With r²SCAN, we obtain for the (001) surface of La$_5$Ga$_2$ [No. 15] (t$_{film}$ = 13.0 Å) a work function of 3.1 eV.
With r²SCAN, we obtain for the neutral tin vacancy in Ca$_3$AuSn$_3$Ge$_2$ [No. 157] (27-atom simulation cell) a largest shift of a host atom of 0.220 Å.
Calculations on a gallium-on-silicon substitution in BaAu$_2$SiSe$_4$ [No. 23] (1 out of 4) with HSE yield a theoretical widest gap near the Fermi level of 1.193 eV and a theoretical gap between filled and empty levels of 0.000 eV.
With GGA-PBEsol, we obtain for NiPdPt$_2$Sn$_2$ [No. 6] a volume of 16 Å³/atom.